Task: estimate the r2SCAN+rVV10 result for the reaction SiHCl* → Si* + HCl(g) (elimination from an adsorbed fragment; the group's Cl leaves with one of its own H atoms) bridging neighbouring atoms of two dimers in one row (Si and Si) on otherwise H-saturated Si(001)(2×1) (lateral cell area of 2.36 nm²) (remark: not checked against measurements; the reference surface relaxed to a lower form).
Answer: reaction barrier 2.46 eV and E<sub>a</sub>,rev (from adsorbed products) 0.42 eV

Q: What does ωB97M-V//r2SCAN+rVV10 give for the etch step (*O)2SiF2 + H2O(g) → (*O)SiF2(OH) + *OH (H2O breaking the Si-O back bond) on hydroxylated α-quartz SiO<sub>2</sub>(0001) with 9.7 geminal silanols per nm² (A = 1.44 nm² per surface cell) (remark: r2SCAN+rVV10 missed its lab check on barriers)?
A: The barrier height measured from the adsorbed state is 1.49 eV, the saddle-point energy relative to the separated reactants is 0.80 eV and the reverse reaction barrier is 1.11 eV.